Computed values

We ran HSE06 on Nb on Si's site in 4H-SiC (P63mc) (4H polytype, charge 0, spin 1/2, on the quasi-cubic site of Si, about C1 symmetry, nucleus: Nb with 4 C at 2.02 to 2.12 Å, part of the defect and with the most spin) (remark: transition-metal guests' couplings missed their lab check; not fully relaxed; much of the isotropic part may be the PAW potential's error; the PAW potential put a test molecule's isotropic part far off; the orbital term is left out, and may be large) and found that its principal ⁹³Nb hyperfine value (smallest in size) is -26.8 MHz, its principal ⁹³Nb hyperfine value (middle in size) is -94.1 MHz, its principal ⁹³Nb hyperfine value (largest in size) is -282 MHz and its core-polarization part of the isotropic ⁹³Nb hyperfine coupling is -36.1 MHz. We ran HSE06 on an Al_Hf-Nb_Hf pair in monoclinic HfO2 (charge +1, spin 1/2, about C1 symmetry, nucleus: Nb with 7 O at 1.94 to 2.27 Å, part of the defect, 4.04 Å from the atom with the most spin) (remark: transition-metal guests' couplings missed their lab check; a lower, rearranged state exists) and found that its principal ⁹³Nb hyperfine value (smallest in size) is 0.54 MHz, its principal ⁹³Nb hyperfine value (middle in size) is 0.75 MHz, its principal ⁹³Nb hyperfine value (largest in size) is 1.73 MHz and its core-polarization part of the isotropic ⁹³Nb hyperfine coupling is 0.04 MHz.